DFT results

hollandite KIr4O8 (space group C2/m)
functional: DFT (r2SCAN)
stiffness coefficient c44: 58.5 GPa
stiffness coefficient c55: 16.1 GPa
stiffness coefficient c66: 54.8 GPa
stiffness coefficient c15: 35.3 GPa
stiffness coefficient c25: 15.1 GPa
stiffness coefficient c35: -3.2 GPa

NiPt2Zn3 (space group #123)
functional: DFT (r2SCAN)
L*: 80
CIELAB a*: 1
color parameter b*: 7
C*ab: 7

inverse spinel MgIn2O4 (space group #74)
functional: DFT (r2SCAN)
stiffness coefficient c11: 237 GPa
stiffness coefficient c12: 86.1 GPa
stiffness coefficient c13: 130 GPa
stiffness coefficient c22: 265 GPa
stiffness coefficient c23: 135 GPa
stiffness coefficient c33: 202 GPa

Ta2PdS6 (space group C2/m)
functional: HSE06 + SOC
largest eigenvalue of the hole effective mass tensor: 4.8 m_0
valence-band density-of-states effective mass: 0.70 m_0
VB effective density of states at 300 K: 1.5e+19 cm^-3

MgZrRh (space group Pnma)
functional: DFT (r2SCAN)
volume-normalized absorption cross section of a small nanosphere in water (400–700 nm): 15 μm²/μm³
volume-normalized absorption cross section of a small nanosphere in water (700–1350 nm): 5.2 μm²/μm³

Y2Ir3CuSi4 (space group #115)
functional: DFT (r2SCAN)
Si 3p orbital occupancy per atom: 2.9
DOS-weighted average of E − EF over occupied Si 3p states: -4.08 eV

La6Rh2C (space group #14)
functional: DFT (r2SCAN)
N(EF): 1.04 per eV per atom

K2PbHgI4 (space group C2/m)
functional: r²SCAN+rVV10
convex hull distance ΔE_hull: 64 meV atom⁻¹
cohesion energy: 2.50 eV/atom
ρ_calc: 5.11 g/cc
energy of formation including the spin-orbit interaction: -1.011 eV/atom

Tl3GdS3 (space group P21/m)
functional: r²SCAN+rVV10
magnetic moment per atom: 0.00 μB/atom

La4BiAs2P (space group #10)
functional: r²SCAN+rVV10
wavelength of the dip in R(λ): 540 nm
reflectivity at the dip: 30 %

Hf2TaIn (space group #123)
functional: DFT (r2SCAN)
ΔEf: -0.14 eV/atom

Y2Fe2B2C (space group C2/m)
functional: DFT (r2SCAN)
mean Bader basin volume V_Bader of Y: 14.4 Å³
mean Bader basin volume V_Bader of Fe: 12.0 Å³
mean Bader basin volume V_Bader of B: 14.2 Å³
mean Bader basin volume V_Bader of C: 12.3 Å³

Sr2Au3AlSn4 (space group P-4m2)
functional: DFT (r2SCAN)
mean Bader charge on strontium atoms: 1.44 e
mean Bader charge on gold atoms: -1.11 e
mean Bader charge on aluminum atoms: 1.06 e
mean Bader charge on tin atoms: -0.15 e

RhPd14Pt (space group #38)
functional: DFT (r2SCAN)
local magnetic moment on Rh: 1.40 Bohr magnetons
local magnetic moment on Pt: 0.58 Bohr magnetons

MgPuCl6 (space group #12)
functional: hybrid DFT (HSE06)
theoretical lowest direct bandgap: 2.65 eV

Y5Sb4Te (space group #139)
functional: r²SCAN+rVV10
yttrium 4d density of states at the Fermi energy per eV per yttrium atom: 0.33
antimony 5s density of states at the Fermi energy per eV per antimony atom: 0.001
antimony 5p density of states at the Fermi energy per eV per antimony atom: 0.060
tellurium 5s density of states at the Fermi energy per eV per tellurium atom: 0.003
tellurium 5p density of states at the Fermi energy per eV per tellurium atom: 0.050